Calculated properties

[r²SCAN+U shifted to the HSE06 gap] Ba3MnO5 [I4/mcm, tetragonal]: static index of refraction (electronic only) = 2.00, ε_∞ = 3.99, refractive index at 589 nm = 2.07, birefringence in the long-wavelength limit = 0.059, birefringence at 589 nm = 0.064, V-number = 14
[r²SCAN+rVV10] HI2 [C2/m, monoclinic]: density of states at the Fermi level with spin-orbit coupling = 0.17 per eV per atom
[r²SCAN+rVV10] Rb2Pt2Cd [R-3m, rhombohedral]: hyperbolic bandwidth = 0.00 eV, mean imaginary dielectric constant ε₂ due to interband transitions at wavelengths of 800 to 2500 nm = 6.8
[hybrid DFT (HSE06)] Mn3Sn(PO4)6 [P1]: largest sphere-integrated Mn moment magnitude = 2.58 μ_B, largest sphere-integrated O moment magnitude = 0.21 μ_B
[DFT (r2SCAN)] CaMg5Au6 [P2/m, monoclinic]: shear modulus G = 27.5 GPa, elastic modulus (E) = 74.3 GPa, Poisson's ratio (μ) = 0.35, density = 10 g cm⁻³, inverse volume compressibility = 82.0 GPa, universal anisotropy factor A_U = 0.86
[DFT (r2SCAN)] Mn3Fe2RhAs3 [Amm2, orthorhombic]: average Bader charge of Mn = 0.84 e, average Bader charge of Fe = 0.18 e, average Bader charge of Rh = -0.48 e, average Bader charge of As = -0.80 e
[r²SCAN+rVV10 shifted to the HSE06 gap] YAlSe3 [Pm, monoclinic]: static index of refraction (electronic only) = 2.42, ε_∞ = 5.84, refractive index at 589 nm = 2.61, birefringence in the long-wavelength limit = 0.113, birefringence at 589 nm = 0.207, optical absorption edge at 1 μm⁻¹ (direct transitions only) = 2.46 eV
[DFT (r2SCAN)] Sc2CrRh9 [P4/mmm, tetragonal]: largest spin magnetic moment in an atom-centered sphere = 2.69 μ_B
[DFT (r2SCAN)] Zr2NbIn [P4/mmm, tetragonal]: Zr 4d PDOS per atom integrated over occupied states = 3.1, E_F-referenced center of mass of the occupied Zr 4d partial DOS = -1.55 eV, Nb 4d PDOS per atom integrated over occupied states = 4.3, E_F-referenced center of mass of the occupied Nb 4d partial DOS = -1.36 eV, In 5s PDOS per atom integrated over occupied states = 1.1, E_F-referenced center of mass of the occupied In 5s partial DOS = -6.31 eV
[DFT (r2SCAN)] Ba3CdTi2O8 [P-3m1, trigonal]: VB1–VB2 splitting = 0.00 eV
[DFT (r2SCAN)] YPd2Ag [P4/mmm, tetragonal]: C_abs/V of a small sphere in water (400–700 nm) = 14 μm²/μm³, C_abs/V of a small sphere in water (700–1350 nm) = 3.9 μm²/μm³
[DFT (r2SCAN)] Na3Ca2TaS6 [C2/m]: electron effective mass = 1.10 m_e
[r²SCAN+rVV10] Sr2InGeSe5 [Cmc21, orthorhombic] (remark: metallic, and in good metals electrons carry most of the heat): Pugh's ductility index (B/G) = 2.00, longitudinal wave speed c_L = 3.73 km/s, transverse speed of sound = 2.05 km/s, average acoustic velocity = 2.28 km/s, Debye temp. = 228 K, minimum lattice thermal conductivity κ_min = 0.49 W/(m K)
[r²SCAN+rVV10] Tl2(OH)Br [P21/m, monoclinic]: V_zz(O) = 11.1 ×10²¹ V/m², asymmetry parameter η of the O EFG tensor = 0.13, modulus of the oxygen nuclear quadrupole coupling e²Qq/h = 6.87 MHz, maximum oxygen nuclear quadrupole resonance (NQR) frequency = 2.06 MHz, V_zz(H) = 4.23 ×10²¹ V/m², asymmetry parameter η of the H EFG tensor = 0.00
[r²SCAN shifted to the HSE06 gap] Rb3(CO3)F [R-3c]: optical absorption edge at 1 μm⁻¹ (direct transitions only) = 6.93 eV, calculated excess of the optical onset over the energy gap = 1.54 eV, optical absorption edge at 10 μm⁻¹ (direct transitions only) = 8.23 eV, α_dir(589 nm) = 0.00 per μm, photovoltaic efficiency limit of a 0.5 μm film from direct optical transitions = 0.0 %
[DFT (r2SCAN)] Cs2BaHgF6 [Fm-3m, cubic]: distance to the convex hull = 60 meV atom⁻¹, E_coh = 3.80 eV atom⁻¹, density = 5.35 g cm⁻³, formation energy with SOC = -2.876 eV atom⁻¹
[DFT (r2SCAN)] AcInTeO6 [P-31c, trigonal]: O 2p PDOS per atom integrated over occupied states = 4.9, DOS-weighted average of E − E_VBM over occupied O 2p states = -1.92 eV
[r²SCAN+rVV10] La2Sc2Bi2P [I4/mmm, tetragonal]: La 5d PDOS per atom integrated over occupied states = 2.2, E_F-referenced center of mass of the occupied La 5d partial DOS = -2.12 eV, La 4f PDOS per atom integrated over occupied states = 0.2, E_F-referenced center of mass of the occupied La 4f partial DOS = -1.83 eV, Sc 3d PDOS per atom integrated over occupied states = 1.9, E_F-referenced center of mass of the occupied Sc 3d partial DOS = -2.47 eV
[r²SCAN+rVV10] Tl2CuNpCl8 [P2/m, monoclinic]: Cu spin moment magnitude (with SOC) = 0.57 μ_B, Np spin moment magnitude (with SOC) = 2.70 μ_B
[DFT (r2SCAN)] IrPtAl2 [P4/mmm, tetragonal]: plasma frequency = 6.14 eV, root mean square (RMS) electron velocity on the Fermi surface = 8.53 ×10⁵ m/s, λ × ρ_0 = 11.7 ×10⁻¹⁶ Ω m², lowest plasma frequency ω_p = 3.91 eV, largest principal plasma frequency = 7.00 eV, resistivity–mean free path product along the best axis = 8.83 ×10⁻¹⁶ Ω m²
[DFT (r2SCAN)] W2Mo5 [C2/m]: electronic density of states at the Fermi level N(E_F) = 0.51 per eV per atom
[r²SCAN+rVV10] Rb2DyYSe4 [P2/m, monoclinic]: average volume per atom = 30.1 A^3/atom
[hybrid DFT (HSE06)] CuAl2Cr3Se8 [R3m, rhombohedral]: calculated smallest direct band-gap energy E_g,dir = 1.62 eV
[DFT (r2SCAN)] Y5BiP6 [C2/m, monoclinic]: elastic tensor component C11 = 166 GPa, elastic tensor component C12 = 43.6 GPa, elastic tensor component C13 = 56.6 GPa, elastic tensor component C22 = 166 GPa, elastic tensor component C23 = 56.9 GPa, elastic tensor component C33 = 152 GPa
[DFT (r2SCAN)] Ca2GaSn2 [P4/mbm, tetragonal]: reflectance at a wavelength of 450 nm = 51 %, reflectance at a wavelength of 550 nm = 54 %, reflectance at a wavelength of 633 nm = 54 %, reflectance at a wavelength of 650 nm = 53 %
[DFT (r2SCAN)] Rb5Cd2Tl11 [Amm2, orthorhombic]: plasma frequency = 2.30 eV, root mean square (RMS) electron velocity on the Fermi surface = 5.59 ×10⁵ m/s, λ × ρ_0 = 62.5 ×10⁻¹⁶ Ω m², lowest plasma frequency ω_p = 0.54 eV, largest principal plasma frequency = 3.87 eV, resistivity–mean free path product along the best axis = 23.6 ×10⁻¹⁶ Ω m²
[DFT (r2SCAN)] BaGe(BO3)2 [R-3]: average volume per atom = 11.7 A^3/atom
[DFT (r2SCAN)] Y4CSe [P2/m]: N_4d(E_F) of Y in states/(eV·Y atom) = 0.61, N_2p(E_F) of C in states/(eV·C atom) = 0.11, N_4p(E_F) of Se in states/(eV·Se atom) = 0.041
[DFT (r2SCAN)] Sc7In [Fm-3m]: closest Sc–In contact distance = 3.25 Å, minimum Sc–Sc interatomic distance = 3.25 Å
[DFT (r2SCAN)] Tl2HgPdF6 [Fm-3m, cubic]: enthalpy of formation = -1.68 eV atom⁻¹
[DFT (r2SCAN)] Ni2SnAs [Pmmn, orthorhombic]: imaginary part of the interband dielectric function at 3 eV = 12, imaginary part of the interband dielectric function at 5 eV = 8.5
[DFT (r2SCAN)] ordered Hf0.25Zr0.75 [Pmmn, orthorhombic]: C_abs/V of a small sphere in water (400–700 nm) = 11 μm²/μm³, C_abs/V of a small sphere in water (700–1350 nm) = 3.8 μm²/μm³